DFT results

According to hybrid DFT (HSE06), Ag on Al's site in wurtzite AlN in P63mc (charge 0, spin 1, about C1 symmetry, nucleus: Al with 4 N at 1.87 to 1.89 Å, 1.87 Å from the atom with the most spin, the lower in axial coupling's size of 2 such) (remark: the isotropic part lacks core polarization) has a smallest-magnitude principal value of the ²⁷Al hyperfine tensor of -8.69 MHz, an intermediate-magnitude principal component of A(²⁷Al) of -9.34 MHz and a principal ²⁷Al hyperfine coupling of largest magnitude of -9.68 MHz.
According to hybrid DFT (HSE06), the complex formed by a zinc-on-aluminum substitution and a carbon-on-aluminum substitution in corundum (Al2O3) (charge +3, spin 3/2, about C3 symmetry, nucleus: Al with 6 O at 1.81 to 2.03 Å, 1.93 Å from the atom with the most spin, mean of 3 alike) (remark: a state with opposed spins is lower; the ground state is unsure; the isotropic part lacks core polarization) has a smallest-magnitude principal value of the ²⁷Al hyperfine tensor of -6.88 MHz, an intermediate-magnitude principal component of A(²⁷Al) of -7.98 MHz and a principal ²⁷Al hyperfine coupling of largest magnitude of -8.20 MHz.